First-principles data

Formula, Symmetry, Case, Method, Result
zinc sulfide, #156, "+4.5% shear, axes [1-100] and [11-20]", GGA-PBE, strain energy per atom 4.298 meV per atom; shearing stress (τ) 1.544 GPa
ScAuGa, #186, "+1.6% biaxial strain in (0001), no Poisson relaxation", PET-MAD-S 1.6 (machine-learned potential), strain energy per atom 7.993 meV per atom; mean in-plane normal stress in the tension-positive convention 4.191 GPa